| compound | space group | method | remark | ΔH_mix relative to BaTiO3 (Pm-3m) and SrTiO3 (Pm-3m) [meV/atom] |
|---|---|---|---|---|
| Ba2SrTi3O9 | P-3m1 | DFT-PBE | doubtful: the cell and its end members may not have kept one structure | 3.787 |